{"formula": "Bi2La6AsTe3", "sg": "P-1", "case": "neutral La vacancy defect (next to 1 As, 2 Bi and 3 Te), 36-atom cell", "xc": "PBEsol", "average DOS within approximately ±0.4 eV of the Fermi level [states/eV per atom]": 0.397}
{"formula": "(110) Pt2Hf surface", "sg": "I4/mmm", "case": "12.1 Å film", "xc": "r2SCAN", "average DOS within approximately ±0.2 eV of the Fermi level [states/eV per atom]": 0.367}
{"formula": "IrPt2B2", "sg": "C2/m", "case": "(100) surface, 12.1 Å film", "xc": "PBEsol", "E_vac − EF [eV]": 5.40}
{"formula": "(010) wolframite-type magnesium molybdate surface", "case": "17.1 Å film", "xc": "mBEEF", "ionisation energy [eV]": 7.35}
{"formula": "PbMo3Nb3Ge", "sg": "R3", "xc": "vdW-DF3-opt1", "calculated bandgap [eV]": 0.00}
{"formula": "Ta4Ru3Al", "sg": "P4/mmm", "case": "(110) surface, 8.5 Å film", "xc": "r2SCAN+D3(BJ)-ATM", "E_vac − EF [eV]": 4.47}
{"formula": "VY6O12", "sg": "R-3", "xc": "optPBE-vdW", "average DOS within approximately ±0.4 eV of the Fermi level [states/eV per atom]": 0.580, "largest on-site spin moment [μ_B]": 0.000}
{"formula": "InGa3P2As2", "sg": "Amm2", "xc": "mBEEF", "calculated widest gap in the density of states around EF [eV]": 0.955, "calculated energy gap between occupied and unoccupied states [eV]": 0.955}
{"formula": "Sn2Pb2S2TeSe", "sg": "C2/m", "xc": "r2SCAN+rVV10", "remark": "doubtful: the gap is so narrow that the bands may be crossed or inverted", "calculated bandgap [eV]": 0.07}
{"formula": "alpha-molybdenum ditelluride", "case": "vanadium atom occupying a Mo lattice site, 1 in 8", "xc": "PET-OMat-S (machine-learned potential)", "remark": "doubtful: it includes the strain energy of another functional's geometry", "substitutional energy [eV]": -0.11}
{"formula": "(0001) SnGe surface", "sg": "P6_3/mmc", "case": "14.1 Å film, hydrogen-capped", "xc": "PBEsol", "remark": "doubtful", "E_vac − EF [eV]": 4.37}
{"formula": "Sn3Cu2Au", "sg": "P-3m1", "xc": "SG4", "average DOS within approximately ±0.4 eV of the Fermi level [states/eV per atom]": 0.327}